Computed values

Q: What does LAK on r2SCAN geometries give for an O atom (bonded to 2 In and 1 Ga at 1.82 to 2.25 Å) in amorphous InGaO_x (In/Ga = 2/1) (pristine structure from quench run 6) (remark: such values missed their lab check; a learned potential made the glass)?
A: The ¹⁷O C_Q is 5.03 MHz.

Task: estimate the r2SCAN with semicore states result for an O atom (bonded to 1 Ga and 3 Zn at 1.88 to 2.03 Å) in amorphous Ga-Zn oxide (Ga:Zn = 2:1) (defect-free, quenched sample 4) (remark: such values missed their lab check; a learned potential made the glass).
Answer: ¹⁷O C_Q 3.35 MHz

Task: estimate the DFT-r2SCAN result for an O atom (bonded to 2 Ga and 1 Zn; 2.98 Å from the defect) at an O vacancy holding one H (charge +1; as H on metal; the missing O was bonded to 1 Ga and 2 Zn; nearest metals Zn at 1.6 Å, Zn at 1.9 Å, Ga at 2.8 Å, Ga at 3.2 Å and Ga at 3.4 Å) in amorphous Ga-Zn oxide (Ga:Zn = 1:1) (remark: such values missed their lab check; a learned potential made the glass; includes a lasting rearrangement of the glass).
Answer: ¹⁷O C_Q -4.04 MHz and quadrupolar asymmetry parameter ηQ 0.89

Task: estimate the DFT-r2SCAN result for an O atom (bonded to 1 In and 2 Ga; 2.72 Å from the defect) at interstitial H (charge -1; as H on metal; nearest metals Ga at 1.5 Å, In at 2.2 Å, Ga at 2.7 Å, Ga at 3.1 Å and Ga at 3.2 Å) in amorphous InGaO_x (In/Ga = 1/5) (remark: such values missed their lab check; a learned potential made the glass; usually not the lowest form at this charge).
Answer: ¹⁷O C_Q -5.30 MHz and quadrupolar asymmetry parameter ηQ 0.65